Computed values

HSE06 gives La_Hf in the a-HfO2/a-SiO2 stack between TiN(001) contacts with 1.7 excess O per nm² (5.9 Å from the electrode's outer plane at interface 1 (with the amorphous HfO2), in the amorphous HfO2, at a site bonded to 7 O, 8.6×10¹³ per cm²) (remark: one site in one model; includes another atom's leaving its site; includes a wider rearrangement of the stack; a hybrid's energy for a metal is a doubtful reference; not checked against measurements) a defect formation energy at the Fermi energy of the electrode relative to double-hcp lanthanum and hcp hafnium of -1.15 eV. HSE06 gives Al_Hf in the TiN(001)–m-HfO2(010)–TiN(001) capacitor stack with 3.7 surplus O per nm² (7-fold O-coordinated site in m-HfO2, 8.4 Å from the electrode's outermost plane at interface 1, 9.4×10¹³ cm⁻²) (remark: one site in one model; a hybrid's energy for a metal is a doubtful reference; not checked against measurements) a formation energy at the electrode's Fermi level, against fcc Al and hcp Hf of 2.62 eV.